Calculations on CuH(acac)(NH2) formation from Cu(acac) and NH3 via gas-phase oxidative addition (acac: acetylacetonate) with ωB97X-D3(BJ) (remark: a species has a lower, rearranged form; a species is a high-lying triplet, not what would really form) yield a Hirshfeld charge on Cu in the product of 0.48 e.